Calculated properties

| formula | system | functional | remark | result |
|---|---|---|---|---|
| the reaction CH3C(O)CC(CH3)O* → CH3CCC(CH3)O* + O* on Co/Si-terminated CoSi2(110) | - | optB88-vdW//rev-vdW-DF2 | the same calculation in rev-vdW-DF2 missed its lab check; the surface itself rearranges | E_TS − E_IS, with the adsorbed reactant as initial state 0.68 eV |
| reaction Ru(CH2CHCHCH2)(PhEt)* → Ru(PhEt)* + CH2CHCHCH2* on Ru(0001) precovered with 10.1 H per nm² | 1.59 nm² cell, PhEt: ethylbenzene | optB88-vdW//rev-vdW-DF2 | the same calculation in rev-vdW-DF2 missed its lab check on clean surfaces' barriers; an adsorbate's ring lies on the surface, and has nearly left its metal; the barrier may be far too high, as the path may not begin at the reactant's lowest pose; the search may have missed a lower arrangement of the layer; the saddle is mainly another motion than the bond's breaking | E_TS − E_IS, with the adsorbed reactant as initial state 1.50 eV |
| dissociation of adsorbed HCOOH into adsorbed HCOO and H on (CH3)3CN-precovered Mo(110) (1.7 (CH3)3CN per nm²) | slab area 1.75 × 10⁻¹⁴ cm² per cell | optB88-vdW//rev-vdW-DF2 | the same calculation in rev-vdW-DF2 missed its lab check on clean surfaces' barriers; further bonds break past the saddle | E_TS − E_IS, with the adsorbed reactant as initial state 0.51 eV; E_a,rev (from separately adsorbed products) 1.75 eV |
| reaction Si2Cl6* → 2 SiCl3* on Ni/Si-terminated NiSi(111) precovered with 7.8 Ni per nm² | slab area 1.16 × 10⁻¹⁴ cm² per cell | RPBE//rev-vdW-DF2 | an adsorbed state may be short-lived; the path may rise further; only an estimate, as no saddle converged; the reactant is unbound in this method, so this means little | E_TS − E_IS, with the adsorbed reactant as initial state 0.02 eV |
| the reaction Hf(MeCp)N* → Hf(MeCp)* + N* on Hf/N-terminated HfN(100) | - | RPBE//rev-vdW-DF2 | the saddle has no imaginary mode on a rigid slab | E_TS − E_IS, with the adsorbed reactant as initial state 2.39 eV |
| RhCl3* → RhCl2* + Cl* on Rh(111) precovered with 9.9 Si/nm² | slab area 1.01 × 10⁻¹⁴ cm² per cell | rev-vdW-DF2 | this method missed its lab check on clean surfaces' barriers; a bond is so stretched that an adsorbate may be little more than its pieces; it may split as it lands | E_TS − E_IS, with the adsorbed reactant as initial state 0.23 eV |
| the reaction WO2Cl2* → WO2Cl* + Cl* on Si-terminated tetragonal WSi2(112) precovered with 14.5 Si per nm² | 1.24 nm² cell | RPBE//rev-vdW-DF2 | the surface itself rearranges; the search may have missed a lower arrangement of the layer | E_TS − E_IS, with the adsorbed reactant as initial state 0.76 eV |
| the reaction Ti(cyclo[CCHCHCHCH])* → Ti* + cyclo[CCHCHCHCH]* on Si/Ti-terminated C54-TiSi2(131) (axes a < b < c) | - | rev-vdW-DF2 | this method missed its lab check; DFT didn't follow the whole path | E_TS − E_IS, with the adsorbed reactant as initial state 1.86 eV |
| reaction Ir(EtCp)(chd)* → Ir(EtCp)* + chd* on Ir(111) precovered with 3.7 NH per nm² | 1.61 nm² cell, chd: 1,3-cyclohexadiene | rev-vdW-DF2 | this method missed its lab check on clean surfaces' barriers; the layer has a lower arrangement that the search missed; the search may have missed a lower arrangement of the layer; DFT didn't follow the whole path | E_TS − E_IS, with the adsorbed reactant as initial state 1.60 eV; E_TS relative to the gas-phase reactant 0.66 eV |
| step CH4* → CH3* + H* on CH3-precovered Al3Sc(111) (Al/Sc termination, 8.6 CH3 nm⁻²) | slab area 1.16 × 10⁻¹⁴ cm² per cell | RPBE//rev-vdW-DF2 | the reactant is unbound in this method, so this means little | E_TS − E_IS, with the adsorbed reactant as initial state 2.45 eV |
| dissociation of adsorbed Si2H6 into 2 SiH3* on Si-terminated tetragonal MoSi2(112) precovered with 6.5 Br atoms nm⁻² | slab area 1.24 × 10⁻¹⁴ cm² per cell | r2SCAN+rVV10//rev-vdW-DF2 | the same calculation in rev-vdW-DF2 missed its lab check on clean surfaces' barriers; the surface itself rearranges; the layer has a lower arrangement that the search missed; DFT didn't follow the whole path | E_TS − E_IS, with the adsorbed reactant as initial state 1.73 eV |
| CF3C(O)CHC(CF)O* → CF2C(O)CHC(CF)O* + F*, Al/Cu-terminated θ-CuAl2(101) | - | optB88-vdW//rev-vdW-DF2 | the same calculation in rev-vdW-DF2 missed its lab check | E_TS − E_IS, with the adsorbed reactant as initial state 0.58 eV |